DFT results

Task: estimate the r2SCAN-D4/SMD//B3LYP-D4 result for the aqueous cleavage of the Si-O bond of SiF3-OSi(OH)3 (a cluster model of SiO2) by OH⁻ with N(CH3)4⁺ (3 further explicit waters, etchant at 1 mol/L, its parts already together, associative path) (remark: this method missed its lab check).
Answer: activation free energy at 25 °C (largest rise from the reactants or any earlier minimum) 58.1 kJ/mol and log10 k (Eyring, per bond, k in s⁻¹, 25 °C, 1 M preassociated etchant) 2.6

Q: What does RPBE give for O-vacancy defect near the interface of an amorphous HfO2 film on amorphous InGaZnO4 (1.5 Å into the amorphous HfO2 from interface 2, total charge 0, reaction: the O vacancy + H2 → 2 H on its cations) (remark: one path at one site in one model; the reactants have a lower arrangement; not checked against measurements)?
A: The initial-state energy, EIS, with the lone neutral site and H2 in the gas phase as the energy zero is 1.17 eV.

Q: What does optB88-vdW//r2SCAN+rVV10 give for the reaction [CH3O3S]* + Ru(tmm)(CO)3 → [CH3O3S]Ru(tmm)(CO)2* + CO (Ru(tmm)(CO)3 = tricarbonyl(trimethylenemethane)ruthenium) at a full inhibitor layer of methanesulfonic acid (bound by MeSO3H + NH2* → CH3SO3* + NH3; 3.4 per nm²) on amorphous Si3N4 with surface densities of 4.3 NH2 and 4.3 NH per nm² (surface cell area 1.16 nm²) (remark: not checked against measurements; its edge-sharing tetrahedra may be unusually reactive; one patch of a glass that a learned potential made; the slab has a lower form)?
A: The reaction energy with the products still adsorbed, referenced to the separated reactants is 0.79 eV and the net reaction energy with reactants and products at infinite separation is 0.97 eV.

Q: What does transition-state theory on HSE06-D3(BJ)//r2SCAN+rVV10 give for bis(cyclopentadienyl)dimethylhafnium adsorbed on a full inhibitor layer of bis(dimethylamino)dimethylsilane (bound by SiMe2(NMe2)2 + H* → SiC4H12N* + C2H7N; 2.1 per nm²) on a-SiO2 with an OH site density of 4.1 sites/nm² (surface cell area 1.45 nm²) (remark: not checked against measurements; one patch of a glass that a learned potential made; the slab has a lower form; with estimated vibrations)?
A: The Arrhenius desorption activation energy of the intact molecule at 250 °C is 0.80 eV, the log10 of the molecular desorption rate constant in s⁻¹ at 150 °C is 8.2, the log10 of the molecular desorption rate constant in s⁻¹ at 250 °C is 10.0 and the log10 of the molecular desorption rate constant in s⁻¹ at 350 °C is 11.3.

Q: What does RPBE give for S_Al at the RuAl(110)//Ti(0001) CSL interface (Γ = 1/1.26 atoms/nm², 10:18 interface supercell, twisted by 5.3°, Ti lattice strained -2.2% and -4.2%) (remark: not checked against measurements; an idealized interface, with no sites tried inside the Ti)?
A: The energy change on moving the solute from a substitutional site in bulk RuAl to the most stable segregation site is -0.50 eV.

Q: What does r2SCAN+rVV10 give for Cl-terminated Si(100)-(2×1), one Cl per dimer atom, after substituting F for 5.1 Cl per nm² (1.18 nm² supercell)?
A: The pre-modification mean Bader charge of surface Si that becomes bonded to 1 added F is 0.74 e, the mean QTAIM (Bader) atomic charge of surface Si in the modified surface, 1 added F attached is 0.90 e, the dbb(Si–Si), mean over intact back bonds, before modification, surface Si bonded to 1 added F is 2.377 Å and the mean bond distance from surface Si carrying 1 added F to its back-bonded Si neighbors, intact bonds, after modification is 2.378 Å.

Q: What does rev-vdW-DF2 give for the band of the skeletal bend at Hf bonded to seven O (mixed with the Mo-C stretch of C bonded to Mo and O; one mode per cell) at the reacting site after the step Mo(CO)6 → Mo(CO)5* + CO on hydroxylated (-111) surface of monoclinic HfO2 with 2.3 terminal OH/nm² and 2.3 bridging OH/nm² (1.3 nm² surface cell) (remark: not checked against measurements; the product may have lower forms)?
A: The absolute IR intensity A per cell (E-field perpendicular to the surface) is 3.5 km/mol.

Task: estimate the PBE0-D3(BJ) result for the gas-phase reaction Mo(OMe)6 → MoH(OMe)5 + HCHO (remark: not checked against measurements).
Answer: 298 K reaction enthalpy 175.7 kJ/mol and reaction entropy ΔSr (298 K, 1 bar) 170 J/(mol K)

Q: What does r²SCAN give for Mg at the Σ11 (332)[1-10] symmetric tilt grain boundary in bcc Mo (substituting for Mo, 1.07 solute atoms per nm²)?
A: The smallest distance between an magnesium atom and any molybdenum atom is 2.78 Å, the q_Bader(Mg solute) is 1.56 e and the grain boundary expansion relative to the clean boundary, measured along the boundary normal is 0.00 Å.

Q: What does LAK on r2SCAN geometries give for an In atom (neighbours O at 2.06, 2.13, 2.18, 2.18 and 2.19 Å; nearest metal Zn at 2.94 Å; 4.95 Å from the defect) at an O vacancy (charge +1; the missing O was bonded to 1 In and 3 Zn; nearest metals Zn at 1.3 Å, Zn at 1.7 Å, Zn at 2.3 Å, In at 2.6 Å and Zn at 3.3 Å) in amorphous InZnO_x (In/Zn = 1/5) (remark: not checked against measurements; a learned potential made the glass; it may ionize in a larger cell; the isotropic part lacks core polarization; this form is never the stable one in HSE06)?
A: The isotropic ¹¹⁵In HFCC is 80.0 MHz, the principal ¹¹⁵In hyperfine coupling constant of least magnitude is 77.0 MHz, the principal hyperfine parameter Aii of ¹¹⁵In (second largest in magnitude) is 78.0 MHz and the strongest principal hyperfine coupling to the indium-115 nucleus is 86.0 MHz.

Q: What does LAK on r2SCAN geometries give for a Zn atom (bonded to 4 O; 3.32 Å from the defect) at an O vacancy (charge +2; the missing O was bonded to 2 In, 1 Ga and 1 Zn; nearest metals In at 2.0 Å, Zn at 2.2 Å, Ga at 2.3 Å, In at 2.7 Å and Zn at 3.3 Å) in In-Ga-Zn oxide (amorphous, 1:3:6 metal atomic ratio) (remark: such values missed their lab check; a learned potential made the glass; includes a lasting rearrangement of the glass)?
A: The electric quadrupole interaction constant C_Q(⁶⁷Zn) is 23.7 MHz.

Task: estimate the HSE06-D3(BJ)//r2SCAN+rVV10 result for the reaction Zr(NMe2)4 → Zr(NMe2)3* + NMe2* (Zr(NMe2)4 = tetrakis(dimethylamido)zirconium) at a full inhibitor layer of (dimethylamino)trimethylsilane (bound by SiMe3(NMe2) + H* → SiC3H9* + C2H7N; 3.0 per nm²) on hydroxylated (-111) surface of monoclinic ZrO2, with 4.5 bridging OH groups per nm² (surface cell area 1.33 nm²) (remark: not checked against measurements; a higher saddle may lie on the way; from a constrained structure, not a true saddle).
Answer: energy of the transition state with respect to the separated reactants 2.64 eV, energy barrier with respect to the adsorbed state 3.44 eV and ΔE‡ shift of the TS level by the inhibitor (inhibited − uninhibited, best site on each) 4.60 eV

Task: estimate the scalar-relativistic CCSD(T) result for an isolated system of one neutral rubidium atom and one neutral gold atom (lowest electronic state found, relative to the separated-atom limit) (remark: not checked against measurements).
Answer: interaction energy at a separation of 1.1 Å 156.1 eV, interaction energy at a separation of 1.2 Å 100.3 eV, interaction energy at a separation of 1.3 Å 65.11 eV, interaction energy at a separation of 1.4 Å 42.48 eV, interaction energy at a separation of 1.5 Å 27.69 eV and interaction energy at a separation of 1.6 Å 17.95 eV

Q: What does r2SCAN + transition-state theory with r2SCAN vibrations give for Pd vacancy in Pd2Si in P-62m (remark: this method missed its lab check on diffusion in compounds; the vibrations may not be converged with the k-points; the crystal distorts easily, so it may depend on the cell; may be far off, as the crystal is nearly unstable; an unusually small prefactor, for which the harmonic approximation is untested)?
A: The base-10 logarithm of the point-defect diffusivity (cm²/s) at 300 °C for migration within the basal plane is -13.1.

Task: estimate the r²SCAN result for Mg on Si's site next to interstitial C in 4H-SiC in P63mc (4H polytype, charge -2, Cs symmetry, atom: the defect's C, with 1 C, 2 Si and 1 Mg as neighbours).
Answer: largest principal self-force constant with all other atoms frozen 68.2 eV/Å², middle eigenvalue of the on-site force-constant matrix with all other atoms held fixed 22.1 eV/Å² and on-site force constant along the softest direction (all other atoms fixed) 13.0 eV/Å²

Task: estimate the HSE06 result for an interstitial Co atom (Co_i) in α-Ga2O3 (remark: a lower state may be missing; a charge may not be stable; the carriers may be the host's own; a further charge may be stable; this method missed its lab check).
Answer: upper limit of the stable charge-state range 4 e

Q: What does PBE0-D3(BJ)//ωB97X-D3(BJ) give for the gas-phase dissociative electron attachment e⁻ + CuCp(py) → Cu(py) + Cp⁻ (py: pyridine) (remark: not checked against measurements)?
A: The 0 K thermochemical limit for the reaction is 1.46 eV.

Task: estimate the scalar-relativistic Hartree-Fock result for an isolated system of one neutral manganese atom and one neutral palladium atom (lowest electronic state found, relative to the separated-atom limit) (remark: not checked against measurements).
Answer: interaction energy at a separation of 1.2 Å 51.89 eV, interaction energy at a separation of 1.3 Å 35.49 eV, interaction energy at a separation of 1.4 Å 23.77 eV, interaction energy at a separation of 1.5 Å 15.97 eV, interaction energy at a separation of 1.6 Å 10.24 eV and interaction energy at a separation of 1.8 Å 3.930 eV

Task: estimate the HSE06 on r2SCAN geometries result for an O atom (bonded to 1 Ga and 3 Zn; 3.37 Å from the defect) at an O vacancy (charge 0; the missing O was bonded to 3 In; nearest metals In at 1.5 Å, In at 2.1 Å, In at 2.5 Å, Zn at 2.8 Å and Zn at 3.3 Å) in amorphous In-Ga-Zn oxide (In:Ga:Zn = 4:2:3) (remark: such values missed their lab check; a learned potential made the glass).
Answer: ¹⁷O C_Q -4.06 MHz

Q: What does ωB97M-V without VV10//ωB97X-D3(BJ) give for gaseous AsEt2 (name: diethylarsenic)?
A: The total dipole moment is 1.19 D.

Q: What does HSE06 on r2SCAN geometries give for a Ga atom (neighbours O at 1.84, 1.85, 1.86 and 1.95 Å; nearest metal Zn at 2.76 Å; 4.65 Å from the defect) at an O vacancy (charge +1; the missing O was bonded to 1 Ga and 2 Zn; nearest metals Zn at 1.6 Å, Zn at 2.0 Å, Ga at 2.8 Å, Ga at 3.2 Å and Ga at 3.4 Å) in amorphous GaZnO_x (Ga/Zn = 1/1) (remark: a learned potential made the glass; this form is never the stable one in HSE06)?
A: The s contribution to the local spin moment in the PAW sphere is 0.002 electrons, the p component of the local spin magnetization in the PAW sphere is 0.001 electrons and the d spin density integrated over the atom's PAW sphere is 0.000 electrons.

Q: What does scalar-relativistic Hartree-Fock give for an isolated pair of neutral Ir and Pb atoms (lowest electronic state found, head-on collision, by centre-of-mass energy) (remark: not checked against measurements)?
A: The r_min(E = 300 eV) is 1.053 Å, the r_min(E = 1000 eV) is 0.798 Å and the r_min(E = 3000 eV) is 0.599 Å.

Q: What does optB88-vdW//rev-vdW-DF2 give for N2H4(a) → NH2NH(a) + H(a) on HfN(100)-Hf/N (remark: the same calculation in rev-vdW-DF2 missed its lab check; the program warned about an electronic state; the barrier may be too low, as DFT didn't follow the whole path)?
A: The activation barrier relative to the adsorbed reactant is 0.71 eV.

Q: What does rev-vdW-DF2 give for cyclo[C(C(C)(CH3))CHCHC(CH2)CHCH](ads) + O(ads) → cyclo[C(C(C)(CH3))CHCHC(CH)CHCH](ads) + OH(ads) on Ru(10-11) (remark: this method missed its lab check)?
A: The activation barrier from reactants adsorbed at infinite separation is 1.33 eV.

Q: What does HSE06 on r2SCAN+rVV10 geometries give for polar orthorhombic (Pca21) ZrO2 with Mg on 3.12% of the cation sites and compensating vacancies on 1.56% of the O sites (biaxially strained (0%) (111) film, single Zr31MgO63 SQS, coherent polarization reversal, O-crossing path through Pbcm (cation planes traversed))?
A: The computed electronic band gap (at the transition state) is 4.9 eV.

Task: estimate the r²SCAN result for Cl on O's site next to a vacancy of O in alpha-Al2O3 in R-3c (charge +1).
Answer: Bader effective charge of an individual O atom at a distance of 3.6 Å from the defect center -1.67 e, Bader effective charge of an individual O atom at a distance of 4.0 Å from the defect center -1.66 e and Bader effective charge of an individual O atom at a distance of 4.1 Å from the defect center -1.67 e

Q: What does PBE0-D3(BJ)//ωB97X-D3(BJ) give for the reaction IrHF(g) → IrF(g) + H(g) (remark: not checked against measurements; includes a large, rough spin-orbit shift; a ground state's spin is unsure)?
A: The BDE at 0 K is 2.86 eV.

Task: estimate the PBEsol + Boltzmann transport result for MoIr3 in P63/mmc (remark: the same calculation in r2SCAN missed its lab check).
Answer: a-axis electron mean free path at 295 K, ρλ/ρph 7.00 nm, EMFP at 295 K, ∥ c (ρλ product / phonon-limited resistivity) 6.35 nm, current-weighted electron mean free path along the a axis at 295 K 8.03 nm and current-weighted electron mean free path along the c axis at 295 K 7.80 nm

Q: What does PBEsol on r2SCAN+rVV10 geometries give for a wurtzite-phase Al0.67Sc0.33N(0001) layer between two platinum (001) contacts held at the same potential (sharp-interface monodomain model, 8 cation planes, ordered supercell with zigzag minority-cation chains, Pt (fcc, Fm-3m) strained to the film's in-plane cell) (remark: the same calculation in HSE06 missed its lab check; the electrode is strained by up to 5.8%)?
A: The electron SBH at the interface on the tail side of the polarization vector is 1.51 eV, the n-type SBH (polarization into the interface) is 1.70 eV, the Schottky barrier for holes ΦBp (P away from the contact) is 1.19 eV and the Schottky barrier for holes ΦBp (P toward the contact) is 1.00 eV.

Q: What does a collision-limit estimate on PBE0-D3(BJ) give for the gas-phase reaction Ti(NMe2)3(OiPr) → Ti(NMe2)2(OiPr) + NMe2 (remark: not checked against measurements)?
A: The maximum possible log10 k∞ at 200 °C, k∞ in s⁻¹ is -13.7, the maximum possible log10 k∞ at 300 °C, k∞ in s⁻¹ is -7.7 and the maximum possible log10 k∞ at 400 °C, k∞ in s⁻¹ is -3.6.

Q: What does B3LYP-D4/C-PCM give for the second transition state in the aqueous cleavage of the Si-C bond of Si(OH)3-CH2OH (a cluster model of a low-k film, as made or after a plasma) by HF2⁻ (3 further explicit waters, etchant at 1 mol/L, associative path; at this point: Si-C breaks and H transfer)?
A: The d(Si–C) for the bond to the leaving group is 2.303 Å and the magnitude of the imaginary vibrational frequency is 834 cm⁻¹.

Task: estimate the rev-vdW-DF2//r2SCAN+rVV10 result for the reaction [CH3O]* + RuCp2 → C5H5* + [CH3O]Ru(C5H5)* (RuCp2 = bis(cyclopentadienyl)ruthenium) at a full inhibitor layer of trimethoxy(propyl)silane (bound by Si(nPr)(OMe)3 → SiC5H13O2* + CH3O*; 1.7 per nm²), less one molecule per cell, on bare TiN(100) (1.78 nm² cell) (remark: not checked against measurements).
Answer: reaction energy with the products still adsorbed, referenced to the separated reactants 0.85 eV and net reaction energy with reactants and products at infinite separation 2.48 eV